We ran MACE-MPA-0 (machine-learned potential) on MnPd2Sn (Fm-3m) (remark: without LO-TO splitting) and found that its highest phonon wavenumber at q = 0 (without LO–TO splitting) is 159 cm^-1.

We ran r²SCAN on GaCuMn (P6₃/mmc) (+2.4% biaxial strain in the (11-20) plane, other dimensions held) (remark: without LO-TO splitting) and found that its highest phonon wavenumber at q = 0 (without LO–TO splitting) is 250 cm^-1.

We ran r²SCAN on BiScBa₂O₆ (R3̄) (-1% biaxial strain in the (0001) plane) (remark: doubtful) and found that its strain-induced change in total energy is 2.848 meV per atom and its average in-plane stress (σxx + σyy)/2 (tensile > 0) is -2.853 GPa.

We ran SevenNet-l3i5+D3(BJ) (machine-learned potential) on CaBaPF (P4/nmm) and found that its arithmetic mean of the Voigt and Reuss shear moduli is 18.26 GPa, its VRH Young's modulus is 46.79 GPa, its c11 is 78.23 GPa, its c12 is 7.13 GPa, its c13 is 23.11 GPa and its c33 is 57.80 GPa.

When CuV (Pmma) is calculated with HSE (remark: doubtful: it includes the strain energy of another functional's geometry), the enthalpy of formation is 0.20 eV atom⁻¹.

We ran r²SCAN on Sc6RhP2 (P-62m) and found that its computed Eg is 0.00 eV.

When HgCd3S2Te2 (P3m1) is calculated with GGA-PBEsol (remark: without LO-TO splitting), the highest phonon wavenumber at q = 0 (without LO–TO splitting) is 273 cm^-1.

When Mo5WH6 (P-62m) is calculated with MACE-MPA-0 (machine-learned potential), the bulk modulus K is 311 GPa.

When RuCr₄ (I4/m) (+2% biaxial strain in the (001) plane) is calculated with r²SCAN, the lowest optical-branch frequency at the BZ center (negative for an imaginary mode) is 161.9 cm^-1.

When LaHCl₂ (R3m) is calculated with RPA@r²SCAN, the enthalpy of formation is -2.02 eV atom⁻¹.

We ran GGA-PBEsol on PbSnSr₂O₆ (Cm) and found that its relative permittivity εr (electronic contribution, averaged over directions) is 4.612 and its n_avg (long-wavelength limit, mean over directions) is 2.148.

We ran HSE on AlGa₃PAs₃ (Pmm2) (+1.5% uniaxial strain along [010], other dimensions held) and found that its computed minimum direct band gap is 1.722 eV.

When yavapaiite-type BaGeP2O8 (C2/m) is calculated with DFT-LDA, the enthalpy of formation is -2.63 eV atom⁻¹.

When Nb₃HfN₄ (Pmmm) is calculated with PET-OMAD-S (machine-learned potential), the bulk modulus K is 276 GPa.

When TiNbSb (P4/nmm) is calculated with DFT-LDA, the density of states within about 0.2 eV of the Fermi energy is 0.787 states/eV per atom.

We ran HSE on Na2Ga2Se3Te (C2) (on the lattice of Ag2Ga2Se3Te) and found that its computed Eg is 2.99 eV.

We ran LDA (VWN) on Ir₃Cr (Pm3̄m) and found that its density of states within about 0.2 eV of the Fermi energy is 0.753 states/eV per atom, its average Fermi velocity is 5.392 10⁵ m/s, its DOS spin polarization near EF is 39.59 % and its maximum local spin moment is 1.494 μB.

We ran SevenNet-0 (machine-learned potential) on ScAlN₂ (C2/m) and found that its lowest optical-branch frequency at the BZ center (negative for an imaginary mode) is 79.37 cm^-1.

We ran PET-OMAD-S (machine-learned potential) on Mg6ZnO7 (Immm) and found that its lowest optical-branch frequency at the BZ center (negative for an imaginary mode) is 124.4 cm^-1, its directionally averaged lattice thermal conductivity κL at 300 K is 16.71 W/m-K and its mean phonon thermal conductivity κph at 300 K, excluding phonon-isotope scattering is 17.53 W/m-K.

When Al₂Ga₂Te₅Se (Cm) is calculated with r²SCAN+D3(BJ), the lowest optical-branch frequency at the BZ center (negative for an imaginary mode) is 36.90 cm^-1.

We ran vdW-DF-cx on Mo₄WNb (Cmm2) and found that its density of states within about 0.2 eV of the Fermi energy is 0.529 states/eV per atom.

We ran r²SCAN on Al3As2Sb (Imm2) and found that its me* is 0.33 mₑ.

When Zn₂Ca₃Na (P4mm) (on the lattice of SrCa3Zn2) is calculated with GGA-PBEsol, the density of states within about 0.2 eV of the Fermi energy is 0.761 states/eV per atom.

We ran BEEF-vdW on W₄SiC₂P (P6̄m2) and found that its cell volume per atom is 12.9 Å³ per atom.